Simulation summary

Pca2₁ HfO2 with Mg on 6.25% and Nb on 12.5% of the cation sites, stress-free, one quasi-random Hf26Nb4Mg2O64 cell, single domain, axis 1 the long one and 3 along the polarization as counted from fluorite
functional: HSE06
remark: not checked against measurements
elastic stiffness constant C11: 305 GPa
elastic stiffness constant C22: 395 GPa
elastic stiffness constant C33: 392 GPa
elastic stiffness constant C23: 121 GPa
elastic stiffness constant C13: 76 GPa
elastic stiffness constant C12: 114 GPa

Pca2₁ HfO2 with La on 3.12% and V on 3.12% of the cation sites, stress-free, one quasi-random Hf30LaVO64 cell, single domain, axis 1 the long one and 3 along the polarization as counted from fluorite
functional: LDA
remark: not checked against measurements
elastic stiffness constant C11: 306 GPa
elastic stiffness constant C22: 370 GPa
elastic stiffness constant C33: 355 GPa
elastic stiffness constant C23: 111 GPa
elastic stiffness constant C13: 79 GPa
elastic stiffness constant C12: 109 GPa

HfO2 in the polar orthorhombic Pca2_1 structure with S substituted on 1.56% of the anion sites, stress-free, Hf32O63S cell, single domain, axis 1 the long one and 3 along the polarization as counted from fluorite
functional: HSE06
remark: not checked against measurements
elastic stiffness constant C11: 375 GPa
elastic stiffness constant C22: 408 GPa
elastic stiffness constant C33: 395 GPa
elastic stiffness constant C23: 129 GPa
elastic stiffness constant C13: 103 GPa
elastic stiffness constant C12: 144 GPa

polar o-HfO2 with 6.25% of the cations replaced by Y, placed by filling adjacent cation planes normal to its b axis in turn, and 1.56% of the O sites vacant for compensation, stress-free, Hf30Y2O63 cell, single domain, axis 1 the long one and 3 along the polarization as counted from fluorite
functional: PBEsol
remark: not checked against measurements
elastic stiffness constant C11: 371 GPa
elastic stiffness constant C22: 378 GPa
elastic stiffness constant C33: 370 GPa
elastic stiffness constant C23: 124 GPa
elastic stiffness constant C13: 113 GPa
elastic stiffness constant C12: 145 GPa